Simulation summary

[PET-OMAD-S (machine-learned potential)] Ru2IrSi3 (P4/mmm): elastic stiffness constant C44 = 91.63 GPa, Poisson's ratio (Hill) = 0.345
[PET-OMAD-S (machine-learned potential)] BiTaTi2 (No. 123): elastic stiffness constant C44 = 51.97 GPa, Poisson's ratio (Hill) = 0.343, aggregate compressional wave velocity VP = 3.910 km/s, S-wave velocity of the polycrystalline material = 1.910 km/s, Debye temperature from elastic constants = 241.2 K
[PET-OMat-S (machine-learned potential)] Co3Ga4 (No. 166): elastic stiffness constant C44 = 60.36 GPa, Poisson's ratio (Hill) = 0.292, aggregate compressional wave velocity VP = 5.324 km/s, S-wave velocity of the polycrystalline material = 2.888 km/s, Debye temperature from elastic constants = 405.5 K
[PET-MAD-S 1.6 (machine-learned potential)] ordered Zn2S0.5Se0.5Po (No. 121): elastic stiffness constant C44 = 31.64 GPa, maximum phonon frequency at Γ (simulation cell) = 260.9 cm^-1, Poisson's ratio (Hill) = 0.303, aggregate compressional wave velocity VP = 3.644 km/s, S-wave velocity of the polycrystalline material = 1.937 km/s, Debye temperature from elastic constants = 217.4 K
[MACE-MPA-0 (machine-learned potential)] Hf4CoAg (P4/mmm): elastic stiffness constant C44 = 61.80 GPa, Poisson's ratio (Hill) = 0.318, aggregate compressional wave velocity VP = 3.738 km/s, S-wave velocity of the polycrystalline material = 1.931 km/s, Debye temperature from elastic constants = 240.8 K
[SevenNet-0 (machine-learned potential)] Al3Hf2Ru (No. 194): elastic stiffness constant C44 = 34.46 GPa, Poisson's ratio (Hill) = 0.382, aggregate compressional wave velocity VP = 4.857 km/s, S-wave velocity of the polycrystalline material = 2.124 km/s, Debye temperature from elastic constants = 278.7 K
[EAM (force field)] Al4Cu3 (No. 160): elastic stiffness constant C44 = 49.55 GPa, Poisson's ratio (Hill) = 0.337, aggregate compressional wave velocity VP = 6.370 km/s, S-wave velocity of the polycrystalline material = 3.161 km/s, Debye temperature from elastic constants = 442.1 K
[PET-OMat-S (machine-learned potential)] Cu5Pt7 (No. 99): elastic stiffness constant C44 = 81.60 GPa, Poisson's ratio (Hill) = 0.363
[PET-OMAD-S (machine-learned potential)] CuGe2Mg3Sc3 (No. 189): elastic stiffness constant C44 = 69.05 GPa, Poisson's ratio (Hill) = 0.213, aggregate compressional wave velocity VP = 5.871 km/s, S-wave velocity of the polycrystalline material = 3.547 km/s, Debye temperature from elastic constants = 440.8 K
[HSE06] AuO4P (No. 82): elastic stiffness constant C44 = 31.43 GPa, Poisson's ratio (Hill) = 0.192, aggregate compressional wave velocity VP = 4.484 km/s, S-wave velocity of the polycrystalline material = 2.770 km/s, Debye temperature from elastic constants = 390.1 K
[MACE-MPA-0 (machine-learned potential)] Ca2Ga3Pd4Si (No. 115) (remark: doubtful: it relaxed to a cell whose proportions differ from the given one's by over 8%): elastic stiffness constant C44 = 23.25 GPa, Poisson's ratio (Hill) = 0.398
[PET-OMat-S (machine-learned potential)] FeO6RuSr (No. 149): elastic stiffness constant C44 = 36.43 GPa, Poisson's ratio (Hill) = 0.326, aggregate compressional wave velocity VP = 5.469 km/s, S-wave velocity of the polycrystalline material = 2.779 km/s, Debye temperature from elastic constants = 384.5 K
[PET-MAD-S 1.6 (machine-learned potential)] Bi2CSc2Ti2 (No. 139): elastic stiffness constant C44 = 19.40 GPa, Poisson's ratio (Hill) = 0.306, aggregate compressional wave velocity VP = 4.072 km/s, S-wave velocity of the polycrystalline material = 2.155 km/s, Debye temperature from elastic constants = 265.6 K
[MACE-MPA-0 (machine-learned potential)] MgZrZn2 (P4/mmm): elastic stiffness constant C44 = 62.00 GPa, Poisson's ratio (Hill) = 0.258, aggregate compressional wave velocity VP = 4.506 km/s, S-wave velocity of the polycrystalline material = 2.572 km/s, Debye temperature from elastic constants = 325.9 K
[PET-OMat-S (machine-learned potential)] Al2AsCuSe2 (No. 119): elastic stiffness constant C44 = 41.89 GPa, Poisson's ratio (Hill) = 0.290, aggregate compressional wave velocity VP = 5.009 km/s, S-wave velocity of the polycrystalline material = 2.726 km/s, Debye temperature from elastic constants = 320.1 K
[PBEsol] ordered ZnSn0.5Si0.5As2 (No. 121): elastic stiffness constant C44 = 48.22 GPa, Poisson's ratio (Hill) = 0.272, aggregate compressional wave velocity VP = 4.742 km/s, S-wave velocity of the polycrystalline material = 2.655 km/s, Debye temperature from elastic constants = 309.4 K
[SevenNet-l3i5 (machine-learned potential)] Au3BiSn3 (No. 148) (remark: doubtful: it relaxed to a cell whose proportions differ from the given one's by over 8%): elastic stiffness constant C44 = 7.35 GPa, Poisson's ratio (Hill) = 0.446, aggregate compressional wave velocity VP = 2.433 km/s, S-wave velocity of the polycrystalline material = 0.762 km/s, Debye temperature from elastic constants = 85.61 K
[PET-OMat-S+D3(BJ) (machine-learned potential)] GeIn2Te (No. 122): elastic stiffness constant C44 = 25.43 GPa, Poisson's ratio (Hill) = 0.303, aggregate compressional wave velocity VP = 3.464 km/s, S-wave velocity of the polycrystalline material = 1.841 km/s, Debye temperature from elastic constants = 191.2 K
[EAM (force field)] Al8Cu (No. 139): elastic stiffness constant C44 = 57.60 GPa, Poisson's ratio (Hill) = 0.341, aggregate compressional wave velocity VP = 6.708 km/s, S-wave velocity of the polycrystalline material = 3.295 km/s, Debye temperature from elastic constants = 447.6 K
[PET-OMat-S (machine-learned potential)] NiCu8 (I4/mmm): elastic stiffness constant C44 = 83.47 GPa, Poisson's ratio (Hill) = 0.339, aggregate compressional wave velocity VP = 4.984 km/s, S-wave velocity of the polycrystalline material = 2.460 km/s, Debye temperature from elastic constants = 362.8 K
[PET-OMat-S (machine-learned potential)] AgAl2Co (No. 164): elastic stiffness constant C44 = 56.76 GPa, Poisson's ratio (Hill) = 0.277, aggregate compressional wave velocity VP = 5.260 km/s, S-wave velocity of the polycrystalline material = 2.919 km/s, Debye temperature from elastic constants = 396.9 K
[PET-OMat-S+D3(BJ) (machine-learned potential)] CoNbTe2 (No. 156): elastic stiffness constant C44 = 16.00 GPa, Poisson's ratio (Hill) = 0.304
[MACE-MPA-0 (machine-learned potential)] Cs2RuCl4Br2 (I4/mmm): elastic stiffness constant C44 = 4.34 GPa, maximum phonon frequency at Γ (simulation cell) = 278.1 cm^-1, Poisson's ratio (Hill) = 0.284, aggregate compressional wave velocity VP = 2.001 km/s, S-wave velocity of the polycrystalline material = 1.098 km/s, Debye temperature from elastic constants = 111.4 K
[MACE-MPA-0 (machine-learned potential)] La8S3Sb5 (No. 166): elastic stiffness constant C44 = 47.08 GPa, maximum phonon frequency at Γ (simulation cell) = 183.8 cm^-1, Poisson's ratio (Hill) = 0.267, aggregate compressional wave velocity VP = 4.068 km/s, S-wave velocity of the polycrystalline material = 2.293 km/s, Debye temperature from elastic constants = 240.8 K